[r2SCAN on HSE06 geometries] baddeleyite-type HfO2, La–La complex (La_Hf–La_Hf), charge -1, spin 1/2, about C1 symmetry, nucleus: O with 3 Hf at 2.05 to 2.17 Å, 2.8 Å from the atom with the most spin (remark: this charge is never the stable one; in a test radical the isotropic part was over 25% off the all-electron value): Fermi contact hyperfine coupling a_iso of ¹⁷O = -8.65 MHz, anisotropic part b of the ¹⁷O hyperfine interaction (A∥ = a_iso + 2b) = -6.81 MHz
[r2SCAN on HSE06 geometries] monoclinic ZrO2 (P21/c), N on O's site next to Si on Zr's site, charge +2, spin 1/2, on the O site with 3 Zr at a mean 2.09 Å, about C1 symmetry, nucleus: O with 3 Zr at 2.05 to 2.15 Å, 2.69 Å from the atom with the most spin (remark: in a test radical the isotropic part was over 25% off the all-electron value): Fermi contact hyperfine coupling a_iso of ¹⁷O = -3.71 MHz, anisotropic part b of the ¹⁷O hyperfine interaction (A∥ = a_iso + 2b) = -2.22 MHz
[PBEsol on HSE06 geometries] α-Al2O3 (R-3c), Y on Al's site next to Zr on Al's site, charge -1, spin 1, about C1 symmetry, nucleus: O with 2 Al at 1.74 to 1.83 Å, 1 Zr at 2.10 Å and 1 Y at 2.21 Å, 2.1 Å from the atom with the most spin: Fermi contact hyperfine coupling a_iso of ¹⁷O = 4.28 MHz, anisotropic part b of the ¹⁷O hyperfine interaction (A∥ = a_iso + 2b) = 1.55 MHz, ¹⁷O C_Q = -2.02 MHz, Voronoi atomic spin population ρ = 0.100 electrons